Within r2SCAN meta-GGA, orthorhombic Cu<sub>5</sub>Te<sub>4</sub> (Pmm2, no. 25) is found to have a spin polarization of the current (negative for minority spin) of 0.00 %, a min. plasma freq. over all directions of 2.49 eV, a plasma frequency maximized over polarization directions of 4.61 eV, a ρλ of 18.0 10⁻¹⁶ Ω m², a product of bulk resistivity and mean free path along the most favourable axis of 13.0 10⁻¹⁶ Ω m² and a ρ × λ (worst-case axis) of 42.1 10⁻¹⁶ Ω m².
the tetragonal Zr<sub>3</sub>RuC(113) surface (P4/mmm, no. 123) was studied in DFT (PBEsol), where its workfunction equals 3.1 eV.
Within the bands' velocities (r2SCAN, with PBEsol's spin-orbit correction), AcMg2Al2 (I4/mmm) (spin-orbit: if heavy) is found to have a plasma frequency ω<sub>p</sub> (r²SCAN, with any spin-orbit correction) of 3.88 eV.
Within r2SCAN+rVV10, the (013) surface of RaPrCuS3 (Pnma) (remark: 4f levels left out) is found to have an E<sub>vac</sub> − E<sub>VBM</sub> of 4.4 eV.
tetragonal CaAg<sub>2</sub>GeTe<sub>4</sub> (I-42m, no. 121) (temperature: 900, bands: hse06, carriers: holes, doping: 19) was studied in strained cells' stresses (r2SCAN), where its P-wave modulus (AMSET input) equals 45 GPa.
Within r2SCAN meta-GGA, tetragonal LiMnFeSiN<sub>4</sub> (I-4, no. 82) is found to have a compression modulus of 162 GPa.
Within Kwant, on bands from HSE06 with spin-orbit coupling, triclinic Ag<sub>3</sub>CuZnBeSi<sub>2</sub>Se<sub>7</sub>S (P1, no. 1) (donors: 10, acceptors: 10, bias: 0.3) is found to have a tunnelling resistance at zero bias of -2.8 log₁₀ of Ω cm².
Within r2SCAN meta-GGA, CaZnSbBr (P-3m1) is found to have a heat of formation of -1.2 eV/atom.
Within r2SCAN+rVV10, trigonal Li<sub>2</sub>InGa<sub>2</sub>Ge<sub>2</sub>As (P3m1, no. 156) is found to have a heat of formation of -0.3 eV/atom.
Within r2SCAN meta-GGA, PtAuAl4 (P4/mmm) is found to have a mass density of 7.86 g/cm^3, a decomposition energy (negative if stable) of -5 meV/atom, an energy of cohesion of 4.64 eV/atom and an electronic density of states at the Fermi level N(E<sub>F</sub>) of 0.32 per eV per atom.
The (001) surface of K2GeTe4 (Pnma) was studied in r2SCAN meta-GGA (remark: perhaps lowered by a distortion), where its E<sub>surf</sub> equals 0.2 J/m².
the cubic CaAuSn(110) surface (F-43m, no. 216) was studied in r2SCAN meta-GGA, where its E<sub>surf</sub> equals 0.8 J/m².
Within r2SCAN meta-GGA, CdIn7Ga2ON9 (P1) is found to have a heat of formation of -0.3 eV/atom.
Within r2SCAN meta-GGA, orthorhombic KTl<sub>2</sub>Cl<sub>3</sub> (Cmmm, no. 65) is found to have a volume of 31 A^3/atom.
cubic ZnBe<sub>3</sub>Se<sub>4</sub> (P-43m, no. 215) was studied in r2SCAN meta-GGA, where its highest principal lattice thermal conductivity (LTC) at room temperature from an r2SCAN phonon BTE calculation equals 28.71 W/m-K.
pseudowollastonite-type SrGeO<sub>3</sub> (C2/c, no. 15) was studied in r2SCAN meta-GGA, where its heat of formation equals -2.5 eV/atom.
ZnBeP2ON4 (Cmc21) was studied in r2SCAN meta-GGA, where its magnetic moment per atom equals 0.0 Bohr magnetons per atom.
the hexagonal Zr<sub>5</sub>RuSb<sub>3</sub>(21-30) surface (P6<sub>3</sub>/mcm, no. 193) was studied in r2SCAN meta-GGA, where its E<sub>surf</sub> equals 1.1 J/m².
monoclinic AlSn<sub>2</sub>F<sub>7</sub> (C2/m, no. 12) was studied in r2SCAN meta-GGA, where its heat of formation equals -3.0 eV/atom.
monoclinic Tb<sub>5</sub>YN<sub>4</sub> (Cm, no. 8) was studied in r2SCAN meta-GGA (remark: 4f levels left out), where its computed energy gap equals 0.0 eV.
YSnSi (Cmcm) (spin-orbit: if heavy) was studied in the Boltzmann equation for a metal (on r2SCAN's electron-phonon coupling, with PBEsol's spin-orbit correction), where its ρ<sub>ph</sub>(300 K) from r2SCAN with any SOC correction equals 18.61 micro-ohm cm, its phonon-limited electrical resistivity at room temperature in the lowest-resistivity direction equals 11.34 micro-ohm cm, its ρ<sub>max</sub>/ρ<sub>min</sub> over crystal directions equals 4.98, its r2SCAN electron mean free path at room temperature, including any spin-orbit correction equals 8.6 nm, its electron Drude lifetime τ<sub>D</sub> at room temperature from r2SCAN, with spin–orbit correction if any equals 9.9 fs and its electrical resistivity of a square nanowire 8 nm wide at room temperature (r2SCAN, with any SOC correction) equals 21.3 micro-ohm cm.
Within derived from displacements and Berry phases for the dielectric response (r2SCAN), monoclinic YTiRuO<sub>6</sub> (P2<sub>1</sub>/c, no. 14) is found to have an ω<sub>min</sub> of the polar optical modes of 115 cm^-1.
Ca2Pb3Si3O11 (P-6) was studied in r2SCAN+rVV10, where its pressure coefficient of the mean refractive index equals 15.96 10⁻³ per GPa, its maximum stress-optic coefficient equals 4.89 per TPa, its maximum acousto-optic figure of merit M<sub>2</sub> for longitudinal waves equals 11.81 10⁻¹⁵ s³/kg and its maximum n⁷p²/(ρv) for Brillouin scattering equals 225 10⁻⁹ m² s/kg.
Within r2SCAN+U, the (113) surface of Sr6PbFe4O10Br4Cl2 (P-4m2) is found to have an E<sub>surf</sub> of 0.7 J/m².
BaTiNb2N4 (P4/nmm) (spin-orbit: if heavy) was studied in r2SCAN meta-GGA, where its logarithmic moment ω<sub>log</sub> of the Eliashberg spectral function at the r2SCAN level, after any spin-orbit correction equals 21.1 meV, its clean-limit λ<sub>L</sub> (r2SCAN, SOC-corrected where applicable) equals 60 nm, its clean-limit coherence length (r2SCAN, with any SOC correction) equals 132 nm, its relative spread of the superconducting gap over the Fermi surface (r2SCAN, with any SOC correction) equals 98 %, its λ⟨ω²⟩ (r2SCAN, with any SOC correction) equals 709 meV² and its depairing critical current density in the clean limit equals 21 MA/cm².
Within r2SCAN+rVV10, C17H50Br (P1) is found to have a mass density of 0.90 g/cm^3, a decomposition energy (negative if stable) of 44 meV/atom, an energy of cohesion of 3.86 eV/atom and an electronic density of states at the Fermi level N(E<sub>F</sub>) of 0.04 per eV per atom.
Within r2SCAN meta-GGA, trigonal Li<sub>3</sub>Pd<sub>2</sub>Tl<sub>4</sub> (P-3m1, no. 164) is found to have an absolute ratio of negative- to positive-Grüneisen mode contributions to thermal expansion at room temperature, calculated with r²SCAN of 0.00 %, a mean linear thermal expansion coefficient at room temperature within the full quasi-harmonic approximation (r2SCAN) of 40.7 ppm/K and a Young's modulus times the square of the r2SCAN mean linear thermal expansion coefficient at room temperature of 43.1 J/(m³ K²).
the cubic BaCaSi(111) surface (F-43m, no. 216) was studied in r2SCAN+rVV10, where its E<sub>surf</sub> equals 0.5 J/m².
Sr3WO6 (P21/c) was studied in r2SCAN meta-GGA, where its compression modulus equals 102 GPa.
tetragonal Mg<sub>15</sub>CoO<sub>16</sub> (P4/mmm, no. 123) was studied in r2SCAN+U, where its MFP above which phonons contribute half of κ<sub>L</sub> at room temperature from the Boltzmann transport equation with r²SCAN+U equals 178.5 nm, its four-phonon contribution to the total scattering rate of heat-carrying phonons at room temperature (BTE, r2SCAN+U) equals 5.0 % and its increase in κ<sub>L</sub> for isotopically pure versus natural material at room temperature in r2SCAN+U equals 5.5 %.
Within r2SCAN+rVV10, monoclinic Li<sub>2</sub>Mg<sub>4</sub>InGa<sub>3</sub>Al<sub>2</sub>Te<sub>10</sub> (P2, no. 3) (gap: HSE06, wavelength: 589, thickness: 500) is found to have a computed Kane energy at the minimum direct band gap of 0.57 eV.
GaSi4As (Imm2) was studied in r2SCAN meta-GGA, where its magnetic moment per atom equals 0.0 Bohr magnetons per atom.